Computed values

When NaLi4ReO6 (C2/m, monoclinic) is calculated with r2SCAN shifted to the HSE06 gap, the lowest photon energy with direct absorption coefficient α_dir ≥ 1 μm⁻¹ is 3.90 eV, the calculated absorption onset relative to the band gap is 0.18 eV, the lowest photon energy with direct absorption coefficient α_dir ≥ 10 μm⁻¹ is 4.04 eV, the direct-transition absorption coefficient α(589 nm) is 0.00 per μm and the ideal solar cell efficiency η (thickness L = 0.5 μm, direct absorption) is 0.1 %.
When CH4FrN3 (Pnma) is calculated with r2SCAN+rVV10 shifted to the HSE06 gap, the lowest photon energy with direct absorption coefficient α_dir ≥ 1 μm⁻¹ is 5.35 eV, the calculated absorption onset relative to the band gap is 0.33 eV, the lowest photon energy with direct absorption coefficient α_dir ≥ 10 μm⁻¹ is 5.74 eV, the direct-transition absorption coefficient α(589 nm) is 0.00 per μm and the ideal solar cell efficiency η (thickness L = 0.5 μm, direct absorption) is 0.0 %.
When Sr3CdO4 (Cmmm, orthorhombic) is calculated with r2SCAN shifted to the HSE06 gap, the lowest photon energy with direct absorption coefficient α_dir ≥ 1 μm⁻¹ is 3.82 eV, the calculated absorption onset relative to the band gap is 0.27 eV, the lowest photon energy with direct absorption coefficient α_dir ≥ 10 μm⁻¹ is 4.55 eV, the direct-transition absorption coefficient α(589 nm) is 0.00 per μm and the ideal solar cell efficiency η (thickness L = 0.5 μm, direct absorption) is 0.3 %.
When C27H29NO6S (P1, triclinic) is calculated with r2SCAN+rVV10 shifted to the HSE06 gap, the lowest photon energy with direct absorption coefficient α_dir ≥ 1 μm⁻¹ is 4.42 eV, the calculated absorption onset relative to the band gap is 0.02 eV, the lowest photon energy with direct absorption coefficient α_dir ≥ 10 μm⁻¹ is 5.61 eV, the direct-transition absorption coefficient α(589 nm) is 0.00 per μm and the ideal solar cell efficiency η (thickness L = 0.5 μm, direct absorption) is 0.0 %.